First-principles data

r2SCAN run on Ga2GeS [I-42d] finished: calculated band gap = 1.18 eV
HSE06 run on Re2V4Ti4O25 [P-1] finished: calculated band gap = 4.25 eV
r2SCAN run on KC2Sb [Immm] finished: calculated band gap = 0.00 eV
r2SCAN run on Zn8Cu16Ge7TeS32 [P-4] finished: calculated band gap = 0.92 eV
HSE06+D3 run on Al5Cd4CsTe12 [P1] finished: calculated band gap = 2.74 eV
HSE06 run on Zn3Si5N8 [P1] finished: calculated band gap = 2.25 eV
HSE06 run on InCuSiS4 [I-4] finished: calculated band gap = 2.82 eV
HSE06 run on PbCu12Be5Ge6Se24 [C2] finished: calculated band gap = 0.86 eV